Calculated properties

[HSE06] Co7NiTi4 [P2/m] (remark: doubtful: the cell and its end members may not have kept one structure): ΔE_mix vs. Fd-3m TiCo2 and Fd-3m TiNi2 = 0.051 meV/atom
[PET-OMat-S (machine-learned potential)] Ti4CoNi7 [P2/m] (remark: doubtful: the cell and its end members may not have kept one structure): ΔE_mix vs. Fd-3m TiCo2 and Fd-3m TiNi2 = -2.396 meV/atom